crystal  symmetry  case  expt.  theory  remark  magnetic moment per atom [μB/atom]
Co$_{2}$Fe$_{5}$Ni$_{5}$  C2/m  -  -  DFT-r2SCAN  -  1.78
La$_{2}$CrIr$_{3}$P$_{4}$  P$\bar{4}$m2  -  -  LAK  -  0.30
BaIrSiO$_{6}$  P312  -  -  v2-sregTM  doubtful: the run may have ended in a false, metastable or unconverged electronic or spin state  0.29
Co$_{21}$NiPt$_{2}$  Immm  at 6 GPa  -  rMS-RPBEl  -  1.61
Ag$_{2}$CrS$_{2}$F  P$\bar{3}$m1  collinear uudd ordering  -  DFT-PBEsol  -  0.00
NbFeIrNi  Pmmm  biaxially strained by -4.5% in the (001) plane  -  TPSS  -  0.36
Mn2Rh3Sb  P-3m1  -3% biaxial strain in the (0001) plane  -  AM05  -  1.52
L12 PtNi$_{3}$  Pm$\bar{3}$m  under +1.2% shear between [110] and [001]  unstrained PtNi3 (Cu3Au type (L1_2), ordered, Pm-3m): saturation moment per atom 0.38 μB (annealed, ordered; extrapolated to 0 K)  WC  -  0.56
Heusler-type trimanganese silicide  -  -  -  DFT-r2SCAN  -  1.77
FeRu$_{3}$  I4/mmm  -  -  PBEsol+SOC  -  0.00
VWS3Se  P3m1  -  -  r²SCAN+D3(BJ)  -  0.16
LaCoO3  Imma  at 3 GPa  LaCoO3 (phase not stated): saturation moment per atom 0.14 μB (film, 10 K, epitaxially strained on LSAT(111))  WC  -  0.24